Computed values

- the gas-phase dissociative ionization e⁻ + Co(CO)(NO)(NMe3) → Co(CO)(NO) + NMe3⁺ + 2 e⁻: B2GP-PLYP-D3(BJ)//ωB97X-D3(BJ) (remark: not checked against measurements) thermochemical threshold energy at 0 K 8.53 eV
- gas-phase dissociative electron attachment e⁻ + ScH(NMe2)2 → ScH(NMe2)⁻ + NMe2: ωB97M-V//ωB97X-D3(BJ) (remark: not checked against measurements) thermochemical threshold energy at 0 K 3.23 eV
- gas-phase dissociative ionization e⁻ + Se(NH2)(NHtBu) → Se(NH2) + NHtBu⁺ (rearranged) + 2 e⁻: CCSD(T)//ωB97X-D3(BJ) (remark: not checked against measurements) thermochemical threshold energy at 0 K 7.28 eV
- gas-phase dissociative ionization e⁻ + Sn(iPr)(NMe2)2 → Sn(iPr)(NMe2) + NMe2⁺ (rearranged) + 2 e⁻: PBE0-D3(BJ)//ωB97X-D3(BJ) (remark: not checked against measurements) thermochemical threshold energy at 0 K 6.98 eV
- gas-phase dissociative ionization e⁻ + Sc(iPr)Cl2 → Sc(iPr)Cl⁺ + Cl + 2 e⁻: B2GP-PLYP-D3(BJ)//ωB97X-D3(BJ) (remark: not checked against measurements) thermochemical threshold energy at 0 K 11.20 eV
- the gas-phase dissociative ionization e⁻ + Mo(C2Me2)(CO)5 → Mo(CO)5 + MeC≡CMe⁺ + 2 e⁻, C2Me2: 2-butyne: PBE0-D3(BJ)//ωB97X-D3(BJ) (remark: not checked against measurements) thermochemical threshold energy at 0 K 10.21 eV
- the gas-phase dissociative electron attachment e⁻ + Sc(OH)(OEt)2 → Sc(OH)(OEt)⁻ + OEt: CCSD(T)//ωB97X-D3(BJ) (remark: not checked against measurements; a structure keeps a stray imaginary mode) thermochemical threshold energy at 0 K 4.24 eV
- gas-phase dissociative electron attachment e⁻ + MnMe(CO)3 → MnMe(CO)2⁻ + CO: CCSD(T)//ωB97X-D3(BJ) (remark: not checked against measurements; some of this molecule's thresholds have a large triples correction; a ground state's spin is unsure) thermochemical threshold energy at 0 K -0.09 eV